Q: What does r2SCAN+rVV10 give for Ba3CdO in I4/mcm?
A: The largest atom-resolved magnetic moment is 0.26 μB, the J_s is 0.00 T, the absolute value of the spin polarization at E_F is 0.00 % and the E(lowest non-FM order) − E(FM) is -28 meV per magnetic atom.

Q: What does HSE06 give for RhAs2 in P21/c?
A: The heat of formation is -0.7 eV/atom.

Task: estimate the HSE06 result for monoclinic MgO10P2Ti2 in P21/c.
Answer: heat of formation -2.8 eV/atom

Q: What does HSE06, with r2SCAN's spin-orbit correction give for sulvanite-type copper vanadium telluride in P-43m?
A: The calculated band gap energy E_g of the photodiode material is 1.01 eV.

Q: What does r2SCAN give for rhombohedral In2O49P12Si2Ti6 in R-3?
A: The cell volume per atom is 13 A^3/atom.

Q: What does r2SCAN+rVV10 give for trigonal palladium thiophosphate (Pd3P2S8) in P-3m1?
A: The volumetric mass density is 3.57 g/cm^3, the energy relative to the most stable decomposition products is -42 meV/atom and the crystal binding energy relative to isolated atoms is 3.83 eV/atom.

Q: What does r2SCAN give for orthorhombic Fe2La2Te5 in Cmc21?
A: The shear modulus G is 26 GPa and the E-modulus is 66 GPa.

Q: What does r2SCAN give for the (0001) surface of CaSc3Ni8 in R3m (no spin)?
A: The surface energy is 1.5 J m-2.

Task: estimate the r2SCAN result for orthorhombic Na2Pt4Sb3 in Cmce.
Answer: heat of formation -0.5 eV/atom

Task: estimate the G0W0@r2SCAN result for cubic antiperovskite BiCa3N.
Answer: G₀W₀ valence-band complexity factor 1.9, minimum directional hole effective mass (G₀W₀) 0.19 m0, m_h* (G0W0, heaviest direction) 0.19 m0, assured N_v*K* for holes from single-shot GW 1.9 and assured G0W0 hole DOS effective mass 0.29 m0

Task: estimate the r2SCAN result for orthorhombic CdSSe4Zn4 in Imm2.
Answer: magnetic moment per atom 0.0 μB per atom

Q: What does ensemble Monte Carlo (on r2SCAN's valleys corrected by HSE06, with an input set by hand) give for Hg2ZnS3 in Cmc21 (bands: hse06, direction: fastest, kelvin: 300, field: 100, length: 50, deformation: 3) (remark: with an input chosen by hand)?
A: The transient electron drift velocity averaged over the initial 50 nm at 100 kV/cm is 2.91 10⁷ cm/s and the electron mobility parallel to the electric field (Monte Carlo) is 750 cm²/Vs.